formula; symmetry; functional; ΘD (elastic) [K]
InAlO₃; R3̄, no. 148; r²SCAN; 615.6
AuTaO₃; R3̄c, no. 167; PBEsol; 336.1
ZrTiZnIn; P4mm, no. 99; PBEsol; 333.6
WTi₂Pt; P4/mmm, no. 123; PBEsol; 349.7
CoPtSi₂; Pmc2₁, no. 26; PBEsol; 451.6
Cs2SN2; R-3m; LDA; 190.1
ordered Mg₀.₅Cd₁.₅Pd₃Si; R3m, no. 160; PET-MAD-S 1.6 (machine-learned potential); 307.8
CuAgBr₂; P4̄m2, no. 115; PBEsol; 128.1
AlAsO4; Cmcm; PBEsol; 611.5
Sc2N; R-3m; PBEsol; 534.1
RbKLiAs; P2₁/m, no. 11; HSE06; 184.9
La₂AuSb; P4/mmm, no. 123; PBEsol; 175.3
ordered Mg₀.₂₅Cd₀.₂₅Hg₀.₅S; I4̄2m, no. 121; HISS; 215.7
ZrPt₂Ag; I4/mmm, no. 139; HSE06; 311.1
RhPt; P4/nmm, no. 129; PBEsol; 364.3
HfGaAl₂; I4/mmm, no. 139; PBEsol; 432.8
VRuNi; P-6m2; PBEsol; 439.7
PbTiTeO₆; P312, no. 149; PBEsol; 360.9
Cs2MgPbSe4; I-42m; PBEsol+D3; 150.1
Ti₅Ir; Cmmm, no. 65; PBEsol; 354.7
YZn₂Ge; P4/mmm, no. 123; HSE06; 352.6
CsScS₂; R3̄m, no. 166; LDA; 332.7
ZrRuCu₂; P4/mmm, no. 123; PBEsol; 394.6
AuGaS₂; P4₂/m, no. 84; PBEsol; 117.0
ScPtPd₂; P4/mmm, no. 123; HISS; 327.4
Zr₄PtZn; Cmmm, no. 65; PBEsol; 266.4
Ca2VO3; C2/m; r²SCAN; 687.0
ordered Cd₀.₇₅Hg₀.₂₅S₀.₇₅Te₀.₂₅; R3m, no. 160; vdW-DF; 156.6
SrMg₅N₂Sb₂; I4/mmm, no. 139; N12; 445.7
CaIrCuZn; R3m; r²SCAN; 249.0
BePbPAs; I2₁2₁2₁, no. 24; PBEsol; 295.3
Ru5Cu3; Amm2; PBEsol; 396.0